With MACE-MPA-0 (machine-learned potential), we obtain for Nd2Al2SiGe3 (P3m1) a Voigt–Reuss–Hill shear modulus of 23.83 GPa, a Hill Young's modulus E_H of 64.04 GPa, a frequency of the highest optical mode at Γ in the computed cell of 278.4 cm-1, an enthalpy of mixing ΔH_mix from the P-3m1 end members NdAlSi2 and NdAlGe2 of -3.509 meV per atom, a Poisson's ratio ν_H in the Hill approximation of 0.343 and a longitudinal sound velocity v_l (polycrystalline) of 4.233 km s⁻¹.
Calculations on AgCu2GaS4 (Pmn2_1, #31) with SevenNet-0 (machine-learned potential) yield a Voigt–Reuss–Hill shear modulus of 15.50 GPa, a Hill Young's modulus E_H of 43.26 GPa, a Poisson's ratio ν_H in the Hill approximation of 0.395, a longitudinal sound velocity v_l (polycrystalline) of 4.435 km s⁻¹, a transverse acoustic velocity v_T in polycrystalline form of 1.847 km s⁻¹ and a θ_D from elastic constants of 230.0 K.
With PET-OMAD-S (machine-learned potential), we obtain for In2Ga2PSb3 (R-3m, #166) a Voigt–Reuss–Hill shear modulus of 18.84 GPa, a Hill Young's modulus E_H of 50.97 GPa, a second-order elastic constant C11 of 86.87 GPa, a second-order elastic constant C12 of 34.55 GPa, a second-order elastic constant C13 of 51.52 GPa and a second-order elastic constant C33 of 70.49 GPa.
With PET-OMat-S (machine-learned potential), we obtain for Zn2HgS3 (Cmc21) a Voigt–Reuss–Hill shear modulus of 25.73 GPa, a Hill Young's modulus E_H of 67.82 GPa, a frequency of the highest optical mode at Γ in the computed cell of 310.8 cm-1, a Poisson's ratio ν_H in the Hill approximation of 0.318, a longitudinal sound velocity v_l (polycrystalline) of 4.251 km s⁻¹ and a transverse acoustic velocity v_T in polycrystalline form of 2.197 km s⁻¹.